DFT results

| compound | space group | case | method | remark | heat of formation [eV per atom] | lab value |
|---|---|---|---|---|---|---|
| Au1 Cu1 Hf1 Sn4 Zr1 | Pmm2 | - | MACE-MPA-0 (machine-learned potential) | - | -0.30 | - |
| Ag1 Cu1 F2 Pb2 S2 | P-4m2 | - | LDA | doubtful: it includes the strain energy of another functional's geometry | -1.09 | - |
| Ge1 S3 Sn2 | C2/c | - | PBEsol | - | -0.40 | - |
| N2 Ta2 Ti1 W1 | P21/m | - | r2SCAN | - | -0.89 | - |
| RuGaH6 | R-3 | - | r2SCAN | - | 0.35 | - |
| Hf3 Pd1 | Pm-3n | - | r2SCAN | - | -0.26 | - |
| 4H-SiC | - | P63mc (form 1) before relaxation | r2SCAN | - | -0.36 | formation enthalpy -66.6 kJ/mol, or -0.345 eV/atom (4H) |
| Ti3CrGe4 | R-3m | - | r2SCAN | doubtful: it includes the strain energy of another functional's geometry | -0.32 | - |
| Co2 Ga1 Pd2 Sb1 | P-6m2 | - | MACE-MPA-0 (machine-learned potential) | - | -0.18 | - |
| Sb4Te3 | R-3m | - | vdW-DF-C09 | doubtful: it includes the strain energy of another functional's geometry | -0.09 | - |
| Sc3NiZn2 | P-3m1 | - | RPA@r2SCAN | - | -0.39 | - |
| C1 P1 Zr3 | Cmcm | - | optB88-vdW | doubtful: it includes the strain energy of another functional's geometry | -1.16 | - |
| Al3 Mo1 Ru4 | Cmmm | - | SG4 | doubtful: it includes the strain energy of another functional's geometry | -0.54 | - |
| ordered Hg0.5Mg0.5S0.75Te0.25 | Cm | - | r2SCAN | - | -0.79 | - |
| Pt2 Sn4 Zn1 | R-3m | - | OFR2 | - | -0.39 | - |
| Cu2 Ni5 V1 | I4/mmm | - | MACE-MPA-0 (machine-learned potential) | - | -0.13 | - |